Calculated properties

We ran WC on K2Pb3P in R-3m (remark: doubtful: it includes the strain energy of another functional's geometry) and found that its ΔH_mix relative to KPb2 (Fd-3m) and KP2 (Fd-3m) is -19.91 meV/atom.